DFT results

At the r2SCAN level, monoclinic bismuth tantalate (#13) shows a polycrystalline shear wave velocity of 2.496 km s⁻¹ and a Debye temperature from elastic constants of 349.8 K.
At the PBEsol level, monoclinic LuCe$_3$Te$_2$SeS (#6) shows an average volume per atom of 25.8 Å³ per atom.
At the PBEsol level, cubic GaNi$_2$Cr (#221) (remark: not the ground state) shows a near-Fermi-level density of states (DOS, window half-width ≈ 0.4 eV) of 0.932 states/eV per atom, a spin polarisation in the vicinity of the Fermi level of 13.61 % and a largest local magnetic moment (spin contribution) of 2.266 μ_B.
At the HSE06 level, tetragonal InOsHf$_2$ (#123) (remark: without LO-TO splitting) shows a maximum zone-center phonon frequency (no LO-TO splitting) of 164 1/cm.